Calculated properties

SevenNet-l3i5 (machine-learned potential) run on FeCo3Ni8 (P-31m), Au substituting for Ni (next to 3 Fe and 9 Ni), 1 in 24 finished: substitution energy E_sub = 0.7 eV
MACE-MPA-0 (machine-learned potential) run on Mn3Sn2 (R-3m) (remark: not the ground state) finished: V/N = 17 Å3/atom
BEEF-vdW run on TlHBr2, (100) film, about 7 Å thick (on the ordered crystal's own axes), with Cl for the outermost Br finished: electron affinity = 3.3 eV
HSE06 run on Pt3Pd13 (Amm2) finished: DOS within ~0.4 eV of EF = 1.232 states/eV per atom
PET-OMat-S (machine-learned potential) run on Zr4ZnInC2 (P-6m2) finished: V/N = 18 Å3/atom
r2SCAN+D3(BJ) run on AgGeSeS2 (C2/m), sheet, 2 layers finished: mean nearest-neighbour distance = 2.307 angstrom, out-of-plane distance between the outermost atoms = 18.18 angstrom, mean spacing of neighbouring layers = 9.942 angstrom
r²SCAN run on NiCu2Al2 (R3m), indium-for-aluminum substitution (next to 6 Al and 6 Cu), 1 in 14 finished: lattice parameter a = 2.702 angstrom, c-axis lattice parameter = 30.36 angstrom, mean dopant–neighbour distance over the 12 closest atoms = 2.717 angstrom, change in average atomic volume = 1.844 %
vdW-DF3-opt1 run on TaMoS3Se (R3m), neutral Se-on-S antisite (site 2 of 3), 24-atom cell, from the pure elements (remark: doubtful: it includes the strain energy of another functional's geometry) finished: ΔEf = 0.6 eV